Calculated properties

Si(100)-(2×1), with one F on each dimer atom, C atom (in CH3; bonded to 3 H, and to Si of the surface) of reacted GaMe3 (split into C2H6Ga (on Si) and CH3 (on Si)), coverage 0.85 per nm² / HSE06 ΔSCF on r²SCAN+rVV10 geometries (remark: not checked against measurements; other products may be lower) / C 1s core-electron binding energy shift (ΔCEBE) from C attached to 3 H and one Ga in gaseous Me3Ga 0.11 eV
dehydrated amorphous SiO₂ with strained, exposed Si sites and 1.4 free OH/nm², C atom (in C6H16HfN2; bonded to 3 H and N; C-N 1.44 Å) of reacted Hf(NEtMe)4 (split into C6H16HfN2 (on O and Si) and 2 × C3H8N (on Si)), coverage 0.69 per nm² / HSE06 ΔSCF on r²SCAN+rVV10 geometries (remark: not checked against measurements; one small patch, and a learned potential made the glass; the surface is metastable, as it has a lower form; other products may be lower) / C 1s CLS (reference: C bound to 3 H and 1 N in gas-phase TEMAHf) 0.56 eV